DFT results

Crystal; Symmetry; Case; Functional; Remark; Substitution energy E_sub [eV]
Sc4C3; I-43d; C-site Ge (Ge_C), 1 of 12 replaced; r2SCAN+D3(BJ)-ATM; -; 1.26
zinc-blende gallium(III) nitride; -; Ga-site B (B_Ga), 1 of 16 replaced; r2SCAN+rVV10; -; 0.36
K2SrCd2O4; C2/m; Ba substituting for K, 1 in 6; r2SCAN+SOC; -; -1.71
RbKFe2Se4; C2; Ni substituting for Fe (site 2 of 2), 1 in 8; r2SCAN+rVV10; -; 0.97
Ta2PdS6; C2/m; Br substituting for S (site 2 of 3), 1 in 18; r2SCAN+D3(BJ); -; 0.39
RuPt2Al4; R-3m; Pt-site Co (Co_Pt), 1 of 8 replaced; GGA-PBEsol; doubtful; 1.72
Hf2Zr2Al3; P6/mmm; Nb substituting for Zr, 1 in 12; PET-MAD-S 1.6 (machine-learned potential); -; 0.66
5H-CaAlSi; -; Ca-site Cd (Cd_Ca) (site 3 of 3), 1 of 15 replaced; PET-OMat-S (machine-learned potential); -; 1.98
Ga4N3P; Pm; N-site C (C_N) (site 3 of 3), 1 of 12 replaced; GGA-PBEsol; -; 2.01
yttrium monoaluminate; Pnma; Y-site Ta (Ta_Y), 1 of 8 replaced; DFT-LDA; doubtful: it includes the strain energy of another functional's geometry; 7.09
cesium hexafluoroiodate(V); R-3; F-site O (O_F), 1 of 18 replaced; HSE; -; 1.97
beta-zinc(II) oxalate; -; Zn-site Hg (Hg_Zn), 1 of 6 replaced; r2SCAN+D3(BJ)-ATM; -; 2.96
tantalum disilicide; P3_212; Ta-site Sn (Sn_Ta), 1 of 9 replaced; r²SCAN; -; 5.69
Pt2Ni3; R-3m; Pt-site Co (Co_Pt), 1 of 14 replaced; GGA-PBEsol; -; -0.03
vanadium disilicide; P3_212; Si-site Zn (Zn_Si), 1 of 18 replaced; r2SCAN+rVV10; doubtful: it includes the strain energy of another functional's geometry; 1.00
beta-indium(II) selenide; P6_3/mmc; Se-site C (C_Se), 1 of 16 replaced; r2SCAN+D3(BJ)-ATM; doubtful: it includes the strain energy of another functional's geometry; 5.08
Hg5ZnS3Se3; P3m1; Cl substituting for S (site 3 of 3), 1 in 9; r²SCAN; doubtful; -0.23
A15 V3Ge; Pm-3n; Ge-site Rh (Rh_Ge), 1 of 8 replaced; r²SCAN; -; 0.09
TiVMoCo; P4mm; Co-site Al (Al_Co), 1 of 8 replaced; PET-OMat-S (machine-learned potential); -; -0.15
AuCuGa2O4; P-6m2; Cu-site Ag (Ag_Cu), 1 of 4 replaced; HSE; -; 0.79
tantalum(V) oxide; Cmmm; O-site S (S_O) (site 3 of 3), 1 of 30 replaced; r2SCAN+D3(BJ)-ATM; -; 3.98
anti-NiAs-type niobium mononitride; -; Nb-site Re (Re_Nb), 1 of 18 replaced; r2SCAN+SOC; -; 3.86
Pb2TiNbO6; P4/mmm; Bi substituting for Pb, 1 in 8; HSE; doubtful: it includes the strain energy of another functional's geometry; 2.14
chalcopyrite copper indium ditelluride; -; In-site Fe (Fe_In), 1 of 8 replaced; HSE; doubtful; 0.94
Au2AgAlTe4; I-42m; Bi substituting for Au, 1 in 8; r2SCAN+rVV10; doubtful: it includes the strain energy of another functional's geometry; -0.16
IrCo5; P-62m; Co-site Zn (Zn_Co) (next to 9 Co and 3 Ir), 1 of 30 replaced; r²SCAN; -; 0.04
body-centered cubic niobium metal; -; substitutional Cr dopant (Cr_Nb), 1 of 32 replaced; BEEF-vdW; -; 0.40
Zr2Sn; P6_3/mmc; Zr-site Mo (Mo_Zr) (11-fold site), 1 of 24 replaced; DFT-LDA; doubtful: it includes the strain energy of another functional's geometry; 1.79
Ca2Zn3InGa4; C222; Hf substituting for Ca, 1 in 6; GGA-PBEsol; -; 1.59
CaAuP; P63/mmc; Si substituting for P, 1 in 8; HSE; doubtful: it includes the strain energy of another functional's geometry; 0.63
Hf4Zr2CN5; C2/m; N-site As (As_N) (site 2 of 3), 1 of 15 replaced; TM; doubtful: it includes the strain energy of another functional's geometry; 4.84
Zr3Ta3Al2C4; P3m1; Al-site Sn (Sn_Al) (next to 6 Al, 3 Ta and 3 Zr), 1 of 6 replaced; r2SCAN-L; doubtful: it includes the strain energy of another functional's geometry; -0.08